Conduction-band electrons in Sr2AuP [P21/m, no. 11] was studied in HSE06 with spin–orbit coupling, where its maximum S²σ/τ at 300 K equals 7.8 ×10¹⁰ W/(m K² s), its maximum S²σ/τ at 600 K equals 25 ×10¹⁰ W/(m K² s) and its maximum S²σ/τ at 900 K equals 46 ×10¹⁰ W/(m K² s).
Within HSE06 with spin–orbit coupling, p-type carriers in Pd3V2S8 [P-3m1, no. 164] is found to have a maximum S²σ/τ at 300 K of 17 ×10¹⁰ W/(m K² s), a maximum S²σ/τ at 600 K of 31 ×10¹⁰ W/(m K² s) and a maximum S²σ/τ at 900 K of 44 ×10¹⁰ W/(m K² s).